Simulation summary

## Au₂K₃RbAs₂ (space group Pm, No. 6)
r2SCAN+rVV10 results
theoretical least direct gap with spin-orbit coupling: 1.11 eV

## NbBi₂O₅F (space group Pca2₁, No. 29)
DFT (r2SCAN) results
theoretical least direct gap with spin-orbit coupling: 2.50 eV